| compound | case | theory | remark | result |
|---|---|---|---|---|
| amorphous In-Zn oxide (In:Zn = 1:2) | O atom (bonded to 2 In and 2 Zn; 3.01 Å from the defect) at an O vacancy holding two H (charge +2; as one H on metal and a hydroxyl; the missing O was bonded to 2 In and 2 Zn; nearest metals Zn at 1.9 Å, In at 2.0 Å, In at 2.3 Å, Zn at 3.0 Å and Zn at 3.5 Å) | r2SCAN meta-GGA | such values missed their lab check; a learned potential made the glass | oxygen-17 quadrupolar coupling C_Q 2.65 MHz; asymmetry parameter η of the electric field gradient tensor 0.78 |
| amorphous InGaZnO4 | O atom (bonded to 1 In, 1 Ga and 1 Zn at 1.89 to 2.07 Å), pristine structure from quench run 6 | LAK on r2SCAN geometries | such values missed their lab check; a learned potential made the glass | oxygen-17 quadrupolar coupling C_Q 4.61 MHz |
| amorphous mixed oxide of indium, gallium and zinc in the atomic proportions 1:2:1 | O atom (bonded to 2 Ga and 1 Zn at 1.85 to 1.91 Å), pristine structure from quench run 4 | r2SCAN meta-GGA | such values missed their lab check; a learned potential made the glass | oxygen-17 quadrupolar coupling C_Q 5.90 MHz; asymmetry parameter η of the electric field gradient tensor 0.24 |
| amorphous mixed oxide of indium, gallium and zinc in the atomic proportions 1:1:2 | O atom (bonded to 1 In, 1 Ga and 2 Zn; 2.84 Å from the defect) at an O vacancy (charge +2; the missing O was bonded to 1 In, 1 Ga and 2 Zn; nearest metals Zn at 2.4 Å, In at 2.5 Å, Zn at 2.7 Å, Zn at 2.9 Å and Ga at 3.0 Å) | r2SCAN meta-GGA | such values missed their lab check; a learned potential made the glass; includes a lasting rearrangement of the glass; the sign means little, as η is near 1 | oxygen-17 quadrupolar coupling C_Q 3.46 MHz; asymmetry parameter η of the electric field gradient tensor 0.94 |
| indium gallium oxide (amorphous, 3 In per 1 Ga) | O atom (neighbours Ga at 1.85 Å (which has 4 O), In at 2.17 Å (5 O), In at 2.23 Å (6 O), In at 2.56 Å (6 O); 2.81 Å from the defect) at interstitial H (charge -1; as H on metal; nearest metals In at 1.9 Å, In at 2.0 Å, Ga at 2.8 Å, Ga at 3.2 Å and In at 3.4 Å) | r2SCAN meta-GGA | such values missed their lab check; a learned potential made the glass; usually not the lowest form at this charge | oxygen-17 quadrupolar coupling C_Q -2.98 MHz; asymmetry parameter η of the electric field gradient tensor 0.32 |
| amorphous In-Ga-Zn oxide (In:Ga:Zn = 10:1:1) | O atom (bonded to 2 In and 2 Zn; 3.38 Å from the defect) at an O vacancy (charge 0; the missing O was bonded to 2 In and 1 Zn; nearest metals In at 1.7 Å, In at 1.9 Å, Zn at 2.1 Å, In at 3.4 Å and In at 3.5 Å) | r2SCAN meta-GGA | such values missed their lab check; a learned potential made the glass; it may ionize in a larger cell | oxygen-17 quadrupolar coupling C_Q 1.36 MHz; asymmetry parameter η of the electric field gradient tensor 0.35 |
| indium zinc oxide (amorphous, 2 In per 1 Zn) | O atom (bonded to 3 In and 1 Zn; to 3 In without the defect; 3.58 Å from the defect) at an O vacancy (charge +2; the missing O was bonded to 3 In; nearest metals In at 2.2 Å, In at 2.2 Å, In at 2.8 Å, In at 3.3 Å and In at 3.6 Å) | LAK on r2SCAN geometries | such values missed their lab check; a learned potential made the glass; includes a lasting rearrangement of the glass | oxygen-17 quadrupolar coupling C_Q -2.42 MHz |
| amorphous In-Ga-Zn oxide (In:Ga:Zn = 1:3:2) | O atom (bonded to 2 Ga and 1 Zn; 3.26 Å from the defect) at an O vacancy holding one H (charge +1; as H on metal; the missing O was bonded to 2 Ga and 1 Zn; nearest metals Ga at 1.9 Å, Zn at 1.9 Å, Ga at 2.4 Å, Ga at 3.7 Å and Zn at 3.9 Å) | LAK on r2SCAN geometries | such values missed their lab check; a learned potential made the glass | oxygen-17 quadrupolar coupling C_Q 5.02 MHz |